DFT results

According to rev-vdW-DF2, Ga₂Bi₂S₅ [P3̄m1] has a density of states within about 0.2 eV of the Fermi energy of 0.181 states/eV per atom.
At the PBEsol+D3(BJ) level, Pu₂Au₂In [P4/mbm] (remark: not the ground state) shows a density of states within about 0.2 eV of the Fermi energy of 3.423 states/eV per atom, a spin polarisation in the vicinity of the Fermi level of 84.26 % and a largest atomic spin magnetic moment of 4.896 μB.
At the PBEsol+D3(BJ) level, Cd₃In [Pm3̄m] (+0.8% biaxial strain in the (001) plane) shows a density of states within about 0.2 eV of the Fermi energy of 0.354 states/eV per atom and an average Fermi velocity of 13.91 10⁵ m/s.
At the PBEsol level, L12 TiCo₃ (+0.75% uniaxial strain along [111]) (remark: doubtful) shows a density of states within about 0.2 eV of the Fermi energy of 1.313 states/eV per atom and a spin polarisation in the vicinity of the Fermi level of -44.93 %.
At the TM level, NiRhPdGa [F4̄3m] (+2% biaxial strain in the (001) plane) shows a density of states within about 0.2 eV of the Fermi energy of 0.944 states/eV per atom, an average Fermi velocity of 1.919 10⁵ m/s, a spin polarisation in the vicinity of the Fermi level of -74.45 % and a largest atomic spin magnetic moment of 0.717 μB.
According to MS-B86bl, Hf₃Zr₃PtSb₂ [P6̄2m] (+1% biaxial strain in the (0001) plane) has a density of states within about 0.2 eV of the Fermi energy of 0.552 states/eV per atom, a strain energy of 3.022 meV per atom and a half-trace of the in-plane stress tensor (compression negative) of 2.310 GPa.
According to rMS-RPBEl, WAu₄ [I4/mmm] (remark: doubtful) has a density of states within about 0.2 eV of the Fermi energy of 0.509 states/eV per atom.
At the TM level, MnFeSe₂ [P4̄m2] shows a density of states within about 0.2 eV of the Fermi energy of 0.489 states/eV per atom, an average Fermi velocity of 3.504 10⁵ m/s, a spin polarisation in the vicinity of the Fermi level of 35.10 % and a largest atomic spin magnetic moment of 2.178 μB.
At the PBEsol level, Zn₈Si [I4/mmm] (remark: doubtful: the k-mesh, or the interpolation on it, may be too coarse) shows a density of states within about 0.2 eV of the Fermi energy of 0.273 states/eV per atom.
According to vdW-DF2, IrGe [Pnma] (+1.8% shear strain between [100] and [001]) has a density of states within about 0.2 eV of the Fermi energy of 0.488 states/eV per atom, a strain energy of 0.992 meV per atom and a σ_shear of 1.000 GPa.
According to HSEsol, LiMgLa₂Ru₂Si₄ [C222] has a density of states within about 0.2 eV of the Fermi energy of 0.537 states/eV per atom.
At the HSE12s level, Mn3Co3Ni2 [Immm] (+1% biaxial strain in the (100) plane) shows a density of states within about 0.2 eV of the Fermi energy of 0.557 states/eV per atom, a spin polarisation in the vicinity of the Fermi level of -65.41 % and a largest atomic spin magnetic moment of 3.827 μB.
According to r²SCAN+SOC, Nb₃VMoC₅ [Cm] has a density of states within about 0.2 eV of the Fermi energy of 0.449 states/eV per atom.
According to r²SCAN+SOC, U₂O₂Cl₅ [Cmmm] (remark: doubtful) has a density of states within about 0.2 eV of the Fermi energy of 0.561 states/eV per atom.
At the r²SCAN+D3(BJ) level, HfZrSTeSe₂ [Pm] (-2.25% biaxial strain in the (100) plane) shows a density of states within about 0.2 eV of the Fermi energy of 0.098 states/eV per atom, a strain energy of 11.59 meV per atom and a half-trace of the in-plane stress tensor (compression negative) of -3.060 GPa.
According to LDA, CoRu₂Sb [Fm3̄m] has a density of states within about 0.2 eV of the Fermi energy of 1.299 states/eV per atom, an average Fermi velocity of 2.025 10⁵ m/s, a spin polarisation in the vicinity of the Fermi level of -37.46 % and a largest atomic spin magnetic moment of 1.652 μB.